DFT results

α-Al2O3 (R-3c), Al_i, q = +2, S = 1/2, approximately C3 symmetry | hybrid DFT (HSE06) (remark: this charge is never the stable one) | net spin on all the Al atoms 0.56 electrons | net spin on all the O atoms 0.43 electrons
diamond cubic Si (Fd-3m), interstitial Al, charge +2, spin 1/2, about Td symmetry | r2SCAN on HSE06 geometries | net spin on all the Al atoms 0.23 electrons | net spin on all the Si atoms 0.77 electrons
wurtzite AlN, O_N, charge state 0, total spin 1/2, point group approx. Cs | PBEsol on HSE06 geometries (remark: this charge is never the stable one) | net spin on all the Al atoms 0.57 electrons | net spin on all the N atoms 0.34 electrons | net spin on all the O atoms 0.10 electrons
beta-Si3N4 (P63/m), Al on Si's site, charge 0, spin 1/2, about Cs symmetry | r2SCAN on HSE06 geometries | net spin on all the Al atoms 0.00 electrons | net spin on all the N atoms 1.01 electrons | net spin on all the Si atoms -0.01 electrons
wurtzite GaN (P6_3mc), (Al_Ga + V_Ga) complex, charge state 0, total spin 3/2, point group approx. Cs | DD-PBE0 on HSE06 geometries | net spin on all the Al atoms 0.00 electrons | net spin on all the Ga atoms -0.04 electrons | net spin on all the N atoms 3.04 electrons
rutile TiO2 (P4_2/mnm), Al_Ti, defect charge +1, total spin 1, approximate point group Cs | hybrid DFT (HSE06) | net spin on all the Al atoms -0.01 electrons | net spin on all the O atoms 2.11 electrons | net spin on all the Ti atoms -0.09 electrons